Formula, Space group, Case, Functional, Remark, Isotropic ¹³C hyperfine coupling constant [MHz], Anisotropic ¹³C HFC A_aniso (A∥ = A_iso + 2A_aniso) [MHz], Integrated spin magnetization in the atom's Voronoi volume [electrons], PAW-sphere s spin population of the atom [electrons], Atomic p spin population ρp (PAW sphere) [electrons]
4H-silicon carbide, -, "Rh-on-Si substitution (Rh_Si), 4H polytype, charge -1, spin 1, on the hexagonal site of Si, about Cs symmetry, nucleus: C with 4 Si at 1.87 to 1.89 Å, 4.77 Å from the atom with the most spin, mean of 4 alike", HSE06, the ground state is unsure, 7.12, 0.85, 0.016, 0.002, 0.008
C (carbon), "Fd-3m, cubic", "substitutional Sn adjacent to substitutional O (Sn_C–O_C), charge -1, spin 1/2, about C1 symmetry, nucleus: C with 3 C at 1.48 to 1.50 Å and 1 Sn at 2.52 Å, with the most spin", HSE06, -, 150, 73.2, 0.616, 0.034, 0.397